Crystal & Space group & Functional & Result \\
\hline
CaPtF6 & P-31c & DFT-r2SCAN & splitting of the top two valence bands 0.02 eV \\
C8H12N2NiO4S & Pmc21 & r2SCAN+rVV10 & C$_{11}$ 145 GPa; C$_{12}$ 28.7 GPa; C$_{13}$ 23.2 GPa; C$_{22}$ 52.7 GPa; C$_{23}$ 26.0 GPa; C$_{33}$ 54.7 GPa \\
trigonal intermetallic ScMg$_{3}$Cu$_{8}$ & #156 & DFT-r2SCAN & E$_{form}$ -0.17 eV per atom \\
AgIrO4 & P-1 & DFT-r2SCAN & logarithmic derivative of the magnetic moment with respect to volume 1.21; bulk modulus B 77.5 GPa \\
orthorhombic CrVO$_{2}$Br$_{2}$ & #25 & r2SCAN+U+rVV10 & effective mass of electrons 4.30 m_e \\
monoclinic thallium silver ruthenium chloride Tl$_{2}$AgRuCl$_{6}$ & #12 & r2SCAN+rVV10 & average QTAIM atomic volume of Tl 30.4 Å³; average QTAIM atomic volume of Ag 18.8 Å³; average QTAIM atomic volume of Ru 13.2 Å³; average QTAIM atomic volume of Cl 25.8 Å³ \\
monoclinic copper hafnium sulfide Cu$_{2}$HfS$_{3}$ & #12 & DFT-r2SCAN & energy above the convex hull 8 meV per atom; cohesive energy E$_{c}$ 4.85 eV per atom; theoretical density 5.98 g/cc; formation energy per atom including spin-orbit coupling -1.015 eV per atom \\
tetragonal intermetallic VCu$_{5}$Zn$_{4}$ & #123 & DFT-r2SCAN & N_3d(E$_{F}$) of V in states/(eV·V atom) 0.87; N_3d(E$_{F}$) of Cu in states/(eV·Cu atom) 0.070; N_3d(E$_{F}$) of Zn in states/(eV·Zn atom) 0.005 \\
monoclinic potassium aluminum telluride KAlTe$_{2}$ & #15 & r2SCAN+rVV10 & energy above the convex hull 10 meV per atom; cohesive energy E$_{c}$ 3.36 eV per atom; theoretical density 3.80 g/cc; formation energy per atom including spin-orbit coupling -0.935 eV per atom \\
tetragonal aluminum tantalum oxide AlTa$_{2}$O$_{6}$ & #136 & DFT-r2SCAN & B/G 1.98; speed of longitudinal sound waves 7.20 km/s; transverse sound velocity 3.96 km/s; Debye velocity 4.41 km/s; Debye temperature 596 K; minimal lattice thermal conductivity (k$_{min}$) 1.7 W/m-K \\
orthorhombic zirconium disilicide & #65 & DFT-r2SCAN & B$_{0}$ 130 GPa \\
BaCu3V2O8(OH)2 & P-1 & r2SCAN+U & T$_{CW}$ -15 K \\
FeIn2Te3Se & P1 & r2SCAN+rVV10 & electric field gradient (EFG) V$_{zz}$ at iron nuclei 14.0 ×10²¹ V/m²; EFG asymmetry (Fe) 0.62; electric field gradient (EFG) V$_{zz}$ at selenium nuclei -18.3 ×10²¹ V/m²; EFG asymmetry (Se) 0.53 \\
Ba2PtO3 & Immm & r2SCAN shifted to the HSE06 gap & n$_{a}$(589 nm) 2.28; index of refraction for b-polarized light (589 nm) 2.50; real part of the refractive index for E ∥ c at 589 nm 2.41 \\
BaYAgTe2Se & Cmcm & r2SCAN+rVV10 & B$_{0}$ 46 GPa \\
tetragonal intermetallic TiIr$_{4}$Zn$_{3}$ & #139 & DFT-r2SCAN & shortest Ir–Zn bond length 2.59 Å; shortest Ti–Ir bond length 2.63 Å \\
C2H8CdN4O8Re2S2 & P21/c & r2SCAN+rVV10 & 3p-projected electron count per S site in the occupied bands 4.5; DOS-weighted average of E − E$_{VBM}$ over occupied S 3p states -1.34 eV \\
trigonal potassium silver iron iodide KAgFe$_{2}$I$_{8}$ & #147 & r2SCAN+U+rVV10 & 3p-projected electron count per K site in the occupied bands 6.0; DOS-weighted average of E − E$_{VBM}$ over occupied K 3p states -13.77 eV; 4d-projected electron count per Ag site in the occupied bands 9.9; DOS-weighted average of E − E$_{VBM}$ over occupied Ag 4d states -2.93 eV; 3d-projected electron count per Fe site in the occupied bands 6.1; DOS-weighted average of E − E$_{VBM}$ over occupied Fe 3d states -5.63 eV \\
orthorhombic calcium gallium germanide Ca$_{3}$GaGe$_{3}$ & #44 & DFT-r2SCAN & 4s-projected electron count per Ga site in the occupied bands 1.2; mean energy of the filled gallium 4s states measured from the Fermi level -7.30 eV; 4p-projected electron count per Ga site in the occupied bands 2.6; mean energy of the filled gallium 4p states measured from the Fermi level -3.49 eV; 4s-projected electron count per Ge site in the occupied bands 1.5; mean energy of the filled germanium 4s states measured from the Fermi level -8.87 eV \\
orthorhombic neptunium selenide Np$_{3}$Se$_{5}$ & #62 & DFT-r2SCAN & effective mass of electrons 13.00 m_e \\
monoclinic CuSn(PO$_{4}$)$_{2}$ & #11 & DFT-r2SCAN & magnitude of m$_{s}$(Cu) with SOC 0.71 μB \\
Rb2HoYSe4 & P2/m & r2SCAN+rVV10 & average QTAIM atomic volume of Rb 28.0 Å³; average QTAIM atomic volume of Ho 16.2 Å³; average QTAIM atomic volume of Y 15.3 Å³; average QTAIM atomic volume of Se 38.0 Å³ \\
orthorhombic bismuth iron selenide BiFeSe & #61 & DFT-r2SCAN & magnitude of m$_{s}$(Fe) with SOC 2.97 μB \\
orthorhombic intermetallic Sr$_{3}$IrIn & #59 & DFT-r2SCAN & N_4d(E$_{F}$) of Sr in states/(eV·Sr atom) 0.53; N_5d(E$_{F}$) of Ir in states/(eV·Ir atom) 0.43; N_5s(E$_{F}$) of In in states/(eV·In atom) 0.022; N_5p(E$_{F}$) of In in states/(eV·In atom) 1.05 \\